- Ni3Sn4 [R-3m], neutral vacant Sn site (10-fold site), 28-atom supercell, Sn-rich conditions: PET-OMat-S (machine-learned potential) defect formation energy 1.3 eV
- (100) HgZn4Te5 surface [I-4m2], 8.7 Å thick: WC calculated smallest direct gap 1.568 eV
- Mg6CoSn2 [P-62m], neutral Sn self-interstitial, 27 atoms/cell: optB86b-vdW density of states within about 0.4 eV of the Fermi level 0.402 states/eV per atom, spin polarisation near the Fermi level -4.02 %, net spin moment of the cell 0.548 μB, largest spin moment on one atom 0.361 μB
- VTaO4 [I-4m2], Ti-for-vanadium substitution, on 1 of 5 sublattice sites: r2SCAN+rVV10 substitution energy -1.9 eV
- Hf2WIrO8 [Cmm2], neutral vacant Hf site (site 2 of 2), 24 atoms/cell: r²SCAN density of states within about 0.4 eV of the Fermi level 0.421 states/eV per atom
- Ti5NbC3N3 [P3m1], P-for-N substitution (site 3 of 3), on 1 of 12 sublattice sites: r²SCAN substitution energy 3.6 eV
- Sc4O [Pm-3m], neutral O interstitial, 35-atom cell: HSE06 density of states within about 0.4 eV of the Fermi level 1.008 states/eV per atom
- (110) Heusler ErCu2In surface, 9.2 Å thick: MACE-MPA-0 (machine-learned potential) surface energy 1.1 J/m²